Computed values

We ran r2SCAN on Cr2 Ru1(211) surface (Fd-3m) and found that its work function is 3.98 eV.

When Ir1 Zn4(110) surface (I4/m) is calculated with PBEsol, the work function is 3.71 eV.

We ran r2SCAN on Ba1 In1(110) surface (Pm-3m) and found that its work function is 2.72 eV.

We ran r2SCAN+rVV10 on the (11-20) surface of RbMo3Te3 (P63/m) and found that its work function is 3.80 eV.

When Nb4 Ru1 Ta4(310) surface (I4/mmm) is calculated with r2SCAN, the work function is 3.78 eV.

When the (203) surface of Hf2TaC3 (Pnma) is calculated with r2SCAN, the work function is 3.48 eV.

We ran r2SCAN on the (01-15) surface of W7Mo (R-3m) and found that its work function is 4.27 eV.

When La2 Pb1 Pd2(211) surface (P4/mbm) is calculated with r2SCAN, the work function is 3.24 eV.

When Sb3 Zr5(0001) surface (P63/mcm) is calculated with r2SCAN, the work function is 3.24 eV.

When P2 Zr1(210) surface (Pnma) is calculated with r2SCAN+rVV10, the work function is 4.17 eV.

When the (011) surface of Ba2MgAl7 (C222) is calculated with r2SCAN+rVV10, the work function is 3.52 eV.

When B2 FeCo(110) surface (Pm-3m) is calculated with RPBE, the work function is 4.66 eV.

When B10 Rh14 Sr5(115) surface (Fmmm) is calculated with r2SCAN, the work function is 3.12 eV.

We ran r2SCAN on Ir3 Y5(211) surface (P4/ncc) and found that its work function is 3.06 eV.

We ran PBEsol on pyrite-type RhTe2(210) surface and found that its work function is 4.70 eV.

We ran r2SCAN+rVV10 on Ru2 Sc1 Ta1(331) surface (Fm-3m) and found that its work function is 4.01 eV.

When Al2 Ba2 I1(0001) surface (P63/mmc) is calculated with r2SCAN, the work function is 3.36 eV.

We ran r2SCAN on Er1 Ir1 Ni1(110) surface (Imma) (spin polarization neglected) and found that its work function is 3.65 eV.

We ran r2SCAN on Pb3 Sn1 Zr5(11-20) surface (P63/mcm) and found that its work function is 3.93 eV.

We ran r2SCAN+rVV10 on Hf4 N1 O1(111) surface (P2/m) and found that its work function is 3.97 eV.

We ran r2SCAN+rVV10 on Ca1 Ga1 P1(001) surface (Pnma) and found that its work function is 4.05 eV.

When Ca1 Mg1 Pb1(101) surface (Pnma) is calculated with r2SCAN, the work function is 3.07 eV.

We ran r2SCAN on Sc1 Si2 Zr2(110) surface (P4/mbm) and found that its work function is 3.06 eV.

We ran r2SCAN on Zn2 Zr13(113) surface (P-1) and found that its work function is 3.75 eV.